Simulation summary

PBEsol run on Pb2ZrGeN4 [No. 8], under 20 GPa finished: hole effective mass mh* harmonically averaged over directions = 0.593 m₀
PBEsol run on Pt2Pd3RuSi3 (platinum palladium ruthenium silicide) [No. 6], uniaxial strain ∥ [100]: -0.75% finished: DOS within ~0.2 eV of EF = 0.408 states/eV per atom, strain energy per atom = 0.299 meV per atom, uniaxial stress (tension positive) = -0.943 GPa
HSE06@PBE run on WS2 (tungsten sulfide), isolated sheet, εyy = +2%, other strain components zero, y in-plane and ⊥ shortest lattice vector finished: calculated minimum direct energy gap = 2.327 eV
PET-OMat-S (machine-learned potential) run on intermetallic MnCoNi2 [No. 25] finished: min. optical phonon freq. at Γ (imag. as negative) = 113.1 1/cm
r2SCAN run on NaCu2CrF7 [C2/c] finished: net spin moment = 0.36 μB per atom
PBEsol run on Pd2Ni2GeSi3 [No. 6], (001) biaxial strain, ε = +3% finished: longest Ni–X distance (X = first-shell neighbor) = 2.933 angstrom, strain component in the direction normal to (001) = -3.392 %
MACE-MPA-0+D3(BJ) (machine-learned potential) run on K6TaNbO16 (potassium tantalum niobium oxide) [No. 5], (001) biaxial strain, ε = -3% finished: mean atomic volume = 15.3 Å3/atom
PET-OMAD-S (machine-learned potential) run on Ge2SnSe2Te [No. 44] finished: mean atomic volume = 24.8 Å3/atom
PBEsol run on ordered Ta0.375Nb0.625N [No. 156], (0001) biaxial strain, ε = -3% finished: DOS within ~0.4 eV of EF = 0.088 states/eV per atom, strain energy per atom = 51.20 meV per atom, average in-plane normal stress (+ tensile, − compressive) = -26.69 GPa
PET-OMat-S (machine-learned potential) run on CrOBr, sheet, -3% biaxial strain in its plane finished: strain energy per atom = 21.39 meV per atom, average in-plane stress (tensile positive) = -5.508 N/m
r2SCAN run on Sr2HfRuO6 (strontium hafnium ruthenium oxide) [No. 127] finished: DOS within ~0.4 eV of EF = 0.372 states/eV per atom
PBEsol run on intermetallic CoPdNi [No. 156], (11-20) biaxial strain, ε = +1.5% finished: mean atomic volume = 12.2 Å3/atom
HSE06 run on Ga2Al4NAs5 [No. 156] finished: calculated bandgap energy = 0.43 eV
PET-OMat-S (machine-learned potential) run on NdFeAuSi3 (neodymium iron gold silicide) [No. 187] finished: formation enthalpy = -0.28 eV per atom
RPBE run on PdNiGe (palladium nickel germanide) [No. 129] (remark: doubtful: it includes the strain energy of another functional's geometry) finished: formation enthalpy = -0.42 eV per atom
PET-OMat-S (machine-learned potential) run on intermetallic MnCoPtNi [No. 47] finished: incompressibility = 119 GPa